According to ωB97M-V//r2SCAN+rVV10, HNEtMe adsorbed on Si(111), with one H on each top Si atom (molecular adsorbate, areal density 0.87 nm⁻²) (remark: not checked against measurements) has an energy of adsorption, negative when adsorption is favorable of -0.34 eV.